We ran G0W0@ωB97X-D3(BJ)//ωB97X-D3(BJ) on gaseous SiMeI2 (name: diiodo(methyl)silicon) (remark: not checked against measurements) and found that its negative of the energy of occupied level 1 relative to vacuum, counted from the highest, degenerate levels grouped is 8.2 eV, its negative of the energy of occupied level 2 relative to vacuum, counted from the highest, degenerate levels grouped is 9.6 eV, its negative of the energy of occupied level 3 relative to vacuum, counted from the highest, degenerate levels grouped is 9.9 eV, its negative of the energy of occupied level 4 relative to vacuum, counted from the highest, degenerate levels grouped is 10.1 eV, its negative of the energy of occupied level 5 relative to vacuum, counted from the highest, degenerate levels grouped is 10.1 eV and its negative of the energy of occupied level 6 relative to vacuum, counted from the highest, degenerate levels grouped is 10.5 eV.
We ran r2SCAN+rVV10//rev-vdW-DF2 on the reaction Pt(CH3)3(Cp)* → Pt(CH2)(CH3)2(Cp)* + H* on Si-terminated PtSi(011) (axes b < a < c) precovered with 3.8 N(CH3)2 per nm² (in-plane cell area 1.58 nm²) (remark: the same calculation in rev-vdW-DF2 missed its lab check on clean surfaces' barriers) and found that its intrinsic activation energy of the surface step, from the adsorbed reactant is 1.48 eV and its transition-state level on the energy profile, with the gas-phase reactant as zero is 0.88 eV.
When an atomic Cl adsorbate on the Si termination of NiSi2(111) after preadsorption of CH3 to a surface density of 3.5 per nm² (in-plane cell area 1.15 nm²) is calculated with r2SCAN+rVV10//rev-vdW-DF2 (remark: the same calculation in rev-vdW-DF2 missed its lab check on clean surfaces), the E_ads (negative if bound) is -3.60 eV and the adsorption energy difference from the bare surface (positive if weaker) is 0.07 eV.
We ran HSE on a Cu-for-B substitution in cubic BN (charge +1, spin 3/2, about Td symmetry, nucleus: B with 4 N at 1.55 to 1.57 Å, 4.44 Å from the atom with the most spin, mean of 12 alike) (remark: in a test radical the isotropic part was over 25% off the all-electron value) and found that its A(¹¹B) principal value (smallest in magnitude) is -0.12 MHz, its intermediate-magnitude principal value of the ¹¹B hyperfine tensor is -0.93 MHz, its largest-magnitude principal value of A(¹¹B) is -1.01 MHz and its core polarisation term of the ¹¹B isotropic HFCC is 0.08 MHz.
We ran PBEsol ΔSCF on r2SCAN+rVV10 geometries on an F atom (bonded to 2 Zn of the surface) of reacted ClF3 (split into ClF2 (on In and O) and F (on Zn)) on clean amorphous InGaZnO4 surface (adsorbate coverage of 0.86 per nm²) (remark: not checked against measurements; one small patch, and a learned potential made the glass; other products may be lower) and found that its core-level F 1s binding-energy shift relative to F bonded to Cl in gaseous ClF3, a mean over 3 such atoms is -3.40 eV.
We ran detailed balance with unit sticking on rev-vdW-DF2 on CHCCCH adsorbed on Ir(100) (remark: this method missed its lab check on binding energies) and found that its log10 of the rate constant for desorption in s⁻¹ at 200 °C is -36.4, its log10 of the rate constant for desorption in s⁻¹ at 300 °C is -26.8 and its log10 of the rate constant for desorption in s⁻¹ at 400 °C is -20.1.
We ran DD-r2SCAN on F on O's site next to Ti on Hf's site in HfZrO4 in Pc (an ordered alloy, in its lowest form at each charge) (remark: not checked against measurements) and found that its algebraically smallest eigenvalue of Pij, the elastic dipole tensor, in the +1 charge state with EF at the valence-band edge (positive if the crystal expands) is -10.7 eV, its middle of the three eigenvalues of the elastic dipole P, charge state q = +1, Fermi level pinned at the VBM, P > 0 for expansion is -5.3 eV and its maximum principal elastic dipole, charge +1, EF − E_VBM = 0 (positive for expansion) is -1.2 eV.
When an ordered monolayer of the alcohol C8H18O (R-OH → RO* + H*, R = octyl, H* on a surface anion) on bare (10-10)-oriented AlN surface (grafting density 4.32 molecules/nm², 2 per simulation cell) is calculated with BEEF-vdW on rev-vdW-DF2 geometries (remark: this kind of calculation missed its lab check; such changes were mostly too negative), the ΔWF upon coating (vacuum-level offset, band bending not included) is -0.04 eV.
When *Mo(NH3)I3 → *MoI3 + *NH3 on β-Mo2N(001) (Mo/N-terminated) is calculated with rev-vdW-DF2 (remark: this method missed its lab check; close to its periodic image, so may depend on the cell's size; no saddle, as the path falls straight to the products; further bonds break past the saddle), the energy barrier of the proposed pathway from the adsorbed reactant is 0.20 eV.
When Zr/1T-TiS2 monolayer with one upper-face S monovacancy (one Zr atom, no substrate) (landing site when arriving from above) is calculated with r2SCAN+rVV10 (remark: the atom pulls one of the sheet's from its place), the Zr Bader charge is 1.68 e, the Hirshfeld magnetic moment of Zr is 0.04 Bohr magnetons, the total magnetization is 4 Bohr magnetons, the shortest Zr–S interatomic distance is 2.36 Å and the shortest Zr–Ti interatomic distance is 2.90 Å.
When H_i in a-In-Si-Zn-O (In:Si:Zn = 3:1:2) (defect charge -1, H bridging two In at 1.79 and 2.35 Å, H to nearest O 2.67 Å) is calculated with r²SCAN (remark: a learned potential made the glass; this method's wavenumbers just missed their lab check), the harmonic ν_max of H is 1551 1/cm and the q_Bader(H) is -0.41 e.
When diffusion of Ta-site Pd via Ta vacancies in bcc Ta (path: the lowest for long-range travel) is calculated with RPBE (remark: the same calculation in PBEsol missed its lab check), the lowest principal value of the migration dipole tensor, P_saddle − ⟨P_ground⟩ with the ground state averaged over its orientations (positive when it dilates the lattice) is 0.9 eV, the intermediate principal value of the saddle-point elastic dipole tensor relative to the orientation-averaged ground state (positive = expansive) is 3.0 eV and the ΔP_max, largest principal elastic dipole of the transition state after subtracting the orientation-averaged ground-state dipole (positive for dilatation of the crystal) is 3.0 eV.
We ran HSE06 ΔSCF on r2SCAN+rVV10 geometries on an N atom (in C11H24HfN3; bonded to 2 C and Hf; accepting an H bond from O; one of 2 alike) of reacted HfCp(NMe2)3 (turned into C11H24HfN3 (with H from the slab, on O)) on OH/H-terminated Ge(100)-(2×1) (one of each per dimer, all OH on the same side of the dimer row) (adsorbate coverage of 0.78 per nm²) (remark: not checked against measurements; other products may be lower) and found that its N 1s core-level shift (CLS) vs. N bonded to 2 C and Hf in gas-phase CpHf(NMe2)3, averaged over 3 such atoms is -1.02 eV.
When SiH4* → SiH3* + H* on the Si-terminated tetragonal MoSi2(112) surface with 9.7 CO/nm² preadsorbed (in-plane cell area 1.24 nm²) is calculated with optB88-vdW//rev-vdW-DF2 (remark: the same calculation in rev-vdW-DF2 missed its lab check on clean surfaces' barriers; the layer has a lower arrangement that the search missed; the surface itself rearranges; may include a further rebuilding of the surface; it binds differently on the clean surface; the top lies below the separated reactants or products), the change in transition-state energy from the clean surface, with both energies relative to the gas is 0.32 eV.
We ran GGA-PBEsol on the band of the Sn-H stretch of SnH bonded to three Si (one mode per cell) at the reacting site after the step AsH3(g) → AsH2* + H* (at the two atoms of one dimer (bare Si and bare Sn)) on clean Si(001)-2×1 (2.4 nm² cell) (remark: the product may have lower forms) and found that its ω_harm is 1821 1/cm.
We ran HSE06 band edges on the r2SCAN+rVV10 line-up on a shorted metal/ferroelectric/metal capacitor with a tetragonal PbTiO3 (001) film (space group P4mm) between a SrO-ended SrRuO3(001) bottom contact and an Ir(001) top contact (17 cation planes, TiO2-terminated, cubic perovskite SrRuO3 and fcc Ir electrodes strained to the film, abrupt single-domain model, P down after spontaneous switching from P up) (remark: this method missed its lab check; carriers spilled into the film in r2SCAN+rVV10, so barriers and fields reflect a pinned band edge, not the interface) and found that its electron Schottky barrier height with polarization pointing away from the interface is 0.99 eV, its electron injection barrier at the electrode to which the polarization points is 0.17 eV, its Schottky barrier for holes ΦBp (P away from the contact) is 1.90 eV and its Schottky barrier for holes ΦBp (P toward the contact) is 2.72 eV.
When Rh diffusing by the vacancy mechanism in Os in No. 194 (on the Os sublattice, in a pair with one Os vacancy) is calculated with optB86b-vdW on r2SCAN geometries (remark: the same calculation in r2SCAN missed its lab check on differences between solutes), the activation energy of diffusion with equilibrium vacancies is 6.21 eV and the Q at fixed vacancy concentration is 2.90 eV.
We ran r2SCAN+rVV10 on the reaction HfH4* → Hf vacancy + HfH4(g) at a top Hf atom (originally bonded to 6 F) on amorphous HfF4 (1.39 nm² cell) (remark: not checked against measurements; includes a rearrangement of the surface; one site of one small amorphous model) and found that its energy to desorb the etch product is 4.14 eV.
We ran DD-PBE0 on HSE06 geometries on a S-for-N substitution paired with a N vacancy in wurtzite GaN (charge +1, spin 1/2, about C1 symmetry, nucleus: Ga with 4 N at 1.94 to 1.95 Å, 5.46 Å from the atom with the most spin) (remark: the isotropic part lacks core polarization) and found that its isotropic hyperfine parameter a(⁶⁹Ga) is 48.3 MHz and its ⁶⁹Ga anisotropic hyperfine parameter b (A∥ = a + 2b) is 2.02 MHz.
When one N atom on free-standing graphene with a six-atom hole (one ring) whose 6 rim atoms each carry one H (transition-state structure for through-plane transport) is calculated with RPBE-D3(0) on r2SCAN+rVV10 geometries (remark: bonds of the sheet break open), the total spin moment Ms is 0.95 Bohr magnetons.
We ran HSE on a Ca-for-Y substitution paired with a Zr-for-Y substitution in C-type Y2O3 (energetically preferred configuration in each charge state) (remark: the supercell may bias an open shell's anisotropy; not checked against measurements) and found that its algebraically smallest eigenvalue of Pij, the elastic dipole tensor, in the -1 charge state with EF at the valence-band edge (positive if the crystal expands) is -4.3 eV, its middle of the three eigenvalues of the elastic dipole P, charge state q = -1, Fermi level pinned at the VBM, P > 0 for expansion is -2.7 eV and its maximum principal elastic dipole, charge -1, EF − E_VBM = 0 (positive for expansion) is 0.2 eV.
When the reaction SiI* + H* → HI* + Si* on Co/Si-terminated CoSi2(110) is calculated with RPBE//rev-vdW-DF2 (remark: only an estimate, as no saddle converged), the activation energy Ea (reference: reactants adsorbed separately) is 1.58 eV.
We ran r²SCAN on substitutional Hf in diamond (C) (energetically preferred configuration in each charge state) and found that its lowest eigenvalue of the elastic dipole tensor in charge state 0 (positive for lattice expansion) is 21.3 eV, its P2 (q = 0), elastic dipole tensor eigenvalue with P1 ≤ P2 ≤ P3 (positive for expansion) is 57.0 eV and its elastic dipole tensor, max. principal value (q = 0, > 0 for expansion) is 57.0 eV.
We ran DD-PBE0 on chlorine incorporated in place of oxygen in an amorphous oxide of In, Ga and Zn in the atomic ratio 2:1:1 (at an O site with original bond lengths of 1.83 and 1.84 Å (Ga–O) and 2.03 Å (Zn–O)) (remark: a learned potential made the glass; not checked against measurements; one site in one model; one of its charges may have a lower form) and found that its transition level ε(-/+) measured down from the CBM is -0.55 eV.